Calculated properties

atomic I adsorbed on Si-terminated Mo3Si(110) precovered with 8.9 Si per nm², simulation cell of 1.35 nm² in the surface plane
functional: rev-vdW-DF2
Bader charge on the adsorbate (net): -0.42 e
ΔWF on adsorption: 0.02 eV
wavenumber of the stiffest harmonic adsorbate mode: 134 cm^-1

atomic O adsorbed on Ru(0001) precovered with 1.3 dmbd per nm², 1.59 nm² cell, dmbd: 2,3-dimethylbutadiene
functional: rev-vdW-DF2
Bader charge on the adsorbate (net): -0.88 e
ΔWF on adsorption: 0.03 eV
wavenumber of the stiffest harmonic adsorbate mode: 470 cm^-1

atomic Cl adsorbed on bare WC(0001), ending in W, coverage 1.14 per nm²
functional: r2SCAN+rVV10
Bader charge on the adsorbate (net, positive for electron loss): -0.63 e
adsorbate-induced work-function shift, Δφ: -0.34 eV
absolute Hirshfeld spin moment of the adsorbate: 0.00 μ_B

adsorbed AlH(CH3) on Al-terminated Al3Ti(110)
functional: rev-vdW-DF2
Bader charge on the adsorbate (net): -0.55 e
ΔΦ_ads at an area of 1.4 nm² per adsorbate: -0.01 eV
wavenumber of the stiffest harmonic adsorbate mode: 3009 cm^-1

HI/CoSi2(111), clean surface, Si-Co-Si trilayer termination, not dissociated, surface concentration 0.91E14 cm-2
functional: r2SCAN+rVV10
remark: at best metastable, as a reacted form is lower in r2SCAN+rVV10
Bader charge on the adsorbate (net, positive for electron loss): 0.14 e
adsorbate-induced work-function shift, Δφ: -0.69 eV

SiH4 on unpassivated GaAs(110), not dissociated, surface concentration 0.74E14 cm-2
functional: r2SCAN+rVV10
Bader charge on the adsorbate (net, positive for electron loss): 0.01 e
shift in the local vacuum level above the surface upon adsorption: -0.25 eV

adsorbed SiFI2 on the Si-terminated (011) facet of PtSi (axes chosen so that b < a < c)
functional: rev-vdW-DF2
Bader charge on the adsorbate (net): -0.15 e
ΔΦ_ads at an area of 1.58 nm² per adsorbate: -0.03 eV
wavenumber of the stiffest harmonic adsorbate mode: 830 cm^-1

TiCl4 adsorbate on the clean (110) surface of tantalum, not dissociated, surface concentration 0.81E14 cm-2
functional: r2SCAN+rVV10
Bader charge on the adsorbate (net, positive for electron loss): -1.99 e
adsorbate-induced work-function shift, Δφ: -1.02 eV

Al(CH3)3I adsorbed on Al/Sc-terminated Al3Sc(111)
functional: rev-vdW-DF2
remark: an adsorbate has partly split
Bader charge on the adsorbate (net): -0.74 e
ΔΦ_ads at an area of 1.16 nm² per adsorbate: 0.11 eV
wavenumber of the stiffest harmonic adsorbate mode: 3009 cm^-1

Al(CH3)Cl(ads) on Mo(110)
functional: rev-vdW-DF2
remark: a pose with a barely broken bond is lower; some starts fell apart, so it may be short-lived
Bader charge on the adsorbate (net): 0.10 e
ΔΦ_ads at an area of 1.12 nm² per adsorbate: 0.26 eV
wavenumber of the stiffest harmonic adsorbate mode: 3012 cm^-1

thiophene adsorbed on bare monoclinic WO3(001), not dissociated, surface concentration 0.92E14 cm-2
functional: r2SCAN+rVV10
Bader charge on the adsorbate (net, positive for electron loss): 0.12 e
shift in the local vacuum level above the surface upon adsorption: -0.52 eV

Ta(CH3OH)N on N-terminated ε-TaN(10-11)
functional: rev-vdW-DF2
Bader charge on the adsorbate (net): -0.41 e
ΔΦ_ads at an area of 1.12 nm² per adsorbate: -0.68 eV
wavenumber of the stiffest harmonic adsorbate mode: 3196 cm^-1

SiH3Cl/m-HfO2(-111) adsorption system, fluorinated surface with 18.3 fluorine atoms/nm², not dissociated, surface concentration 0.76E14 cm-2
functional: r2SCAN+rVV10
remark: the surface is metastable, as it has a lower form
Bader charge on the adsorbate (net, positive for electron loss): 0.06 e
shift in the local vacuum level above the surface upon adsorption: -0.40 eV

NO over fluorinated rutile TiO2(110) bearing F at 5.2 nm⁻² in terminal and 5.2 nm⁻² in bridging sites, not dissociated, surface concentration 0.87E14 cm-2
functional: r2SCAN+rVV10
remark: the gap nearly closes, so it's sensitive to the cell and method; the surface is metastable, as it has a lower form
Bader charge on the adsorbate (net, positive for electron loss): 0.32 e
shift in the local vacuum level above the surface upon adsorption: -1.03 eV
absolute Hirshfeld spin moment of the adsorbate: 0.65 μ_B

adsorbed CH2N on Si-terminated NiSi2(111)
functional: rev-vdW-DF2
Bader charge on the adsorbate (net): -0.76 e
ΔΦ_ads at an area of 1.15 nm² per adsorbate: -0.22 eV
wavenumber of the stiffest harmonic adsorbate mode: 2974 cm^-1

adsorbed CH2C(CH)CH2 on Al-terminated RuAl(100)
functional: rev-vdW-DF2
Bader charge on the adsorbate (net): -2.20 e
ΔΦ_ads at an area of 1.07 nm² per adsorbate: 0.33 eV
wavenumber of the stiffest harmonic adsorbate mode: 3055 cm^-1

Rh(CO)2 adsorbed on the Rh(111) surface precovered with 9.9 × 10^14 O atoms/cm², simulation cell of 1.01 nm² in the surface plane
functional: rev-vdW-DF2
remark: the search may have missed a lower arrangement of the layer
Bader charge on the adsorbate (net): 0.67 e
ΔWF on adsorption: -0.69 eV
wavenumber of the stiffest harmonic adsorbate mode: 2079 cm^-1

atomic Co adsorbed on Co/Si-terminated CoSi(100) precovered with 12.8 Si per nm², 1.56 nm² cell
functional: rev-vdW-DF2
remark: the surface itself rearranges; the layer rearranges into a higher form than its reference, and a lower one may exist
Bader charge on the adsorbate (net): -0.53 e
ΔWF on adsorption: 0.08 eV
wavenumber of the stiffest harmonic adsorbate mode: 254 cm^-1

MoH2Cp adsorbed on Mo/Si-terminated tetragonal MoSi2(110)
functional: rev-vdW-DF2
Bader charge on the adsorbate (net): -0.45 e
ΔΦ_ads at an area of 1.25 nm² per adsorbate: -0.47 eV
wavenumber of the stiffest harmonic adsorbate mode: 3148 cm^-1

pyrrole adsorbed on diamond(100)-(2×1), with one H on each dimer atom, not dissociated, surface concentration 0.99E14 cm-2
functional: r2SCAN+rVV10
Bader charge on the adsorbate (net, positive for electron loss): 0.01 e
shift in the local vacuum level above the surface upon adsorption: 0.01 eV

Ta(NMe2)5 adsorbed on β-Si3N4(0001) with 6.0 F and 6.0 NH per nm², coverage 0.67 per nm², intact
functional: r2SCAN+rVV10
Bader charge on the adsorbate (net, positive for electron loss): 0.04 e
shift in the local vacuum level above the surface upon adsorption: -0.26 eV

HfCl4 at the mono-Cl-terminated Ge(111) surface, one Cl per topmost Ge, not dissociated, surface concentration 0.80E14 cm-2
functional: r2SCAN+rVV10
Bader charge on the adsorbate (net, positive for electron loss): 0.01 e
shift in the local vacuum level above the surface upon adsorption: 0.03 eV

NH2 adsorbate on the clean (111) surface of palladium, not dissociated, surface concentration 0.95E14 cm-2
functional: r2SCAN+rVV10
Bader charge on the adsorbate (net, positive for electron loss): -0.21 e
adsorbate-induced work-function shift, Δφ: -0.47 eV
absolute Hirshfeld spin moment of the adsorbate: 0.00 μ_B

Sc(CH3NC(CH3)NCH2) adsorbed on Sc/Si-terminated ScSi(010) (axes c < a < b)
functional: rev-vdW-DF2
Bader charge on the adsorbate (net): -0.43 e
ΔΦ_ads at an area of 1.16 nm² per adsorbate: -0.17 eV
wavenumber of the stiffest harmonic adsorbate mode: 3060 cm^-1

Ge(NMe2)4 adsorbed on bare Cu(111), not dissociated, surface concentration 1.14E14 cm-2
functional: r2SCAN+rVV10
Bader charge on the adsorbate (net, positive for electron loss): -0.01 e
adsorbate-induced work-function shift, Δφ: -1.96 eV

CH2NCC on Ni/Si-terminated NiSi(111)
functional: rev-vdW-DF2
Bader charge on the adsorbate (net): -2.79 e
ΔΦ_ads at an area of 1.16 nm² per adsorbate: -0.25 eV
wavenumber of the stiffest harmonic adsorbate mode: 3045 cm^-1

CH3 adsorbed on OH-terminated amorphous Al2O3 (7.2 OH nm⁻²), not dissociated, surface concentration 0.90E14 cm-2
functional: r2SCAN+rVV10
remark: one small patch, and a learned potential made the glass; the surface is metastable, as it has a lower form
Bader charge on the adsorbate (net, positive for electron loss): 0.01 e
shift in the local vacuum level above the surface upon adsorption: -0.20 eV
absolute Hirshfeld spin moment of the adsorbate: 0.84 μ_B

Ta(NMe2)5 adsorbed on bare C54-TiSi2(001), not dissociated, surface concentration 0.64E14 cm-2
functional: r2SCAN+rVV10
remark: the thin slab distorts; the surface is metastable, as it has a lower form; at best metastable, as a reacted form is lower in r2SCAN+rVV10
Bader charge on the adsorbate (net, positive for electron loss): -0.15 e
adsorbate-induced work-function shift, Δφ: -0.91 eV

HfCl4 on non-crystalline SiO2 with 4.1 F per nm², not dissociated, surface concentration 0.69E14 cm-2
functional: r2SCAN+rVV10
remark: one small patch, and a learned potential made the glass; the surface is metastable, as it has a lower form
Bader charge on the adsorbate (net, positive for electron loss): 0.04 e
shift in the local vacuum level above the surface upon adsorption: 0.07 eV

CH3N(C)CHC adsorbed on Co(0001)
functional: rev-vdW-DF2
Bader charge on the adsorbate (net): -0.82 e
ΔΦ_ads at an area of 0.85 nm² per adsorbate: -1.13 eV
wavenumber of the stiffest harmonic adsorbate mode: 3081 cm^-1

SiFCH3 on Si/Ti-terminated Ti5Si3(0001)
functional: rev-vdW-DF2
remark: the program warned about an electronic state
Bader charge on the adsorbate (net): -0.90 e
ΔΦ_ads at an area of 1.44 nm² per adsorbate: -0.03 eV
wavenumber of the stiffest harmonic adsorbate mode: 3031 cm^-1

AlH(ads) on Pt(111)
functional: rev-vdW-DF2
Bader charge on the adsorbate (net): 1.41 e
ΔΦ_ads at an area of 1.29 nm² per adsorbate: -0.17 eV
wavenumber of the stiffest harmonic adsorbate mode: 1892 cm^-1